Calculated properties

According to rev-vdW-DF2//r2SCAN+rVV10, the etch step (*N)2(*NH)Si(CH3) + HF(g) + H2O(g) → (*N)2SiF(CH3)···*NH2 + H2O(g) (HF adding across the Si-N back bond (to *NH), with H2O as the proton's relay) on β-Si$_{3}$N$_{4}$(0001) with 6.0 × 10¹⁴ NH$_{2}$/cm² and 6.0 × 10¹⁴ NH/cm² (in-plane cell area of 1.50 nm²) (remark: r2SCAN+rVV10 missed its lab check on barriers) has a transition-state energy (relative to the separated reactants) of 0.01 eV and a reverse barrier (from an intermediate) of 0.33 eV.
According to r2SCAN on r2SCAN+rVV10 geometries, the reaction In-O + NH3 → In-NH2 + H-O of one molecule with one In-O bond in vitreous In$_{2}$O$_{3}$ (at one 2.1 Å bond chosen for a low-lying TS, where the attacked In has 5 O neighbors and the leaving O has 4 In, at 109°, 122° and 123° to the bond) (remark: barely checked against measurements; a learned potential made the glass; other bonds change too; probably about 0.2 eV too low, to judge by coupled cluster on molecules; the search is unsure in glasses with a metal; leaves out any barrier to the bond's final parting; includes a lasting rearrangement of the glass) has a transition-state energy (relative to the free gas and the empty glass) of 1.09 eV.
At the rev-vdW-DF2 on r2SCAN+rVV10 geometries level, the reaction Si-CH3 + HBr → Si-Br + CH4 of one molecule with one Si-CH3 bond in a-SiC:H with 42 at.% H (modeled as Si$_{40}$C$_{44}$H$_{60}$) (1.87 Å Si–C bond, the one site taken for a low TS, attacked Si neighbours 1 H and 3 C, leaving C neighbours 3 H and 1 Si, 107°, 112° and 114° to the bond) (remark: barely checked against measurements; the glass is a bond-switching model; probably about 0.2 eV too low, to judge by coupled cluster on molecules; a higher saddle may lie on the way) shows a transition-state energy (relative to the free gas and the empty glass) of 0.77 eV and an activation barrier (from the molecule's lowest state beside the bond) of 0.66 eV.
At the HSE06-D3(BJ)//r2SCAN+rVV10 with a ωB97M-V cluster correction level, the etch step (*O)SiF3 + HF(g) + NH3(g) → *OH + NH3(g) + SiF4(g) (HF breaking the last Si-O back bond, with NH3 as the proton's relay; once the site has reacted with 2 HF) on amorphous SiO2 with 4.1 F per nm² (at the Si that starts bonded to F at 1.56, F at 1.57, F at 1.57 and O at 1.60 Å, whose 1.60 Å bond breaks, 1.45 nm² cell) (remark: r2SCAN+rVV10 missed its lab check on barriers; a barrierless path may exist; a higher saddle may lie on the way; one patch of a glass that a learned potential made; one site of one small amorphous model; the saddle covers only a later part of the step; the surface is metastable, as it has a lower form) shows a transition-state energy (relative to the separated reactants) of -0.61 eV.
At the r2SCAN+rVV10 level, the reaction Si-H + HCl → Si-Cl + H2 of one molecule with one Si-H bond in a-Si:H with 10 at.% H (H$_{12}$Si$_{108}$ model) (single 1.49 Å Si–H bond, a low-TS choice, attacked Si with r(Si–H) = 1.49 Å and r(Si–Si) = 2.34, 2.36, 2.37 Å, leaving H linked to 1 Si) (remark: barely checked against measurements; a learned potential made the glass; other bonds change too; some cells of the glass have a lower form; probably about 0.2 eV too low, to judge by coupled cluster on molecules; the highest of 3 saddles; a higher saddle may lie on the way) shows a transition-state energy (relative to the free gas and the empty glass) of 0.79 eV.
According to rev-vdW-DF2 on r2SCAN+rVV10 geometries, the reaction Ge-S + NH3 → Ge-NH2 + H-S of one molecule with one Ge-S bond in vitreous GeS$_{2}$ (for one 2.42 Å Ge–S bond selected for low product energy, attacked Ge coordinated by 2 S, leaving S by 2 Ge, Ge–S–Ge angle 89°) (remark: barely checked against measurements; a learned potential made the glass; probably about 0.2 eV too low, to judge by coupled cluster on molecules; the highest of 2 saddles; includes a lasting rearrangement of the glass) has a transition-state energy (relative to the free gas and the empty glass) of 0.44 eV.
At the r2SCAN on r2SCAN+rVV10 geometries level, the reaction Ge-O + HCl → Ge-Cl + H-O of one molecule with one Ge-O bond in vitreous GeO$_{2}$ (one typical bond, r = 1.74 Å, θ(Ge–O–Ge) = 127°, nearest neighbors of attacked Ge: 4 O, of leaving O: 2 Ge) (remark: barely checked against measurements; a learned potential made the glass; other bonds change too; probably about 0.2 eV too low, to judge by coupled cluster on molecules; the attacked bond doesn't fully break; a higher saddle may lie on the way) shows a transition-state energy (relative to the free gas and the empty glass) of 0.87 eV and an activation barrier (from the molecule's lowest state beside the bond) of 1.07 eV.
At the r2SCAN on r2SCAN+rVV10 geometries level, the reaction Si-O + NH3 → Si-NH2 + H-O of one molecule with one Si-O bond in amorphous SiOₓ with x = 1.5 (modelled as Si44O66) (at one 1.63 Å bond picked for a low transition state, with the attacked Si bonded to 3 O and 1 Si, and the leaving O to 2 Si at an angle of 157° to the bond) (remark: barely checked against measurements; the glass is a bond-switching model; probably about 0.2 eV too low, to judge by coupled cluster on molecules; the highest of 2 saddles; a higher saddle may lie on the way) shows a transition-state energy (relative to the free gas and the empty glass) of 1.10 eV and an activation barrier (from the molecule's lowest state beside the bond) of 1.24 eV.
According to r2SCAN on r2SCAN+rVV10 geometries, the reaction La-O + CH3OH → La-OCH3 + H-O of one molecule with one La-O bond in vitreous LaAlO$_{3}$ (at one typical 2.68 Å bond of the attacked LaO6 unit, leaving-group O attached to 1 Al and 3 La, its other bonds at 92°, 100° and 141° to this one) (remark: barely checked against measurements; a learned potential made the glass; other bonds change too; probably about 0.2 eV too low, to judge by coupled cluster on molecules; the search is unsure in glasses with a metal; the attacked bond doesn't fully break) has a transition-state energy (relative to the free gas and the empty glass) of 3.23 eV and an activation barrier (from the molecule's lowest state beside the bond) of 0.93 eV.